Computed values

HSE predicts that vanadium at the silicon position neighboring antisite carbon on the silicon sublattice in 4H-silicon carbide (No. 186) (4H polytype, charge 0, spin 1/2, on the quasi-cubic site of Si and the quasi-cubic site of Si, about C1 symmetry, nucleus: Si with 4 C at 1.87 to 1.89 Å, 3.06 Å from the atom with the most spin) (remark: the isotropic part lacks core polarization) has a weakest principal silicon-29 hyperfine coupling of -33.3 MHz, an intermediate-magnitude principal value of the ²⁹Si hyperfine tensor of -33.9 MHz and a largest-magnitude principal component of A(²⁹Si) of -40.0 MHz.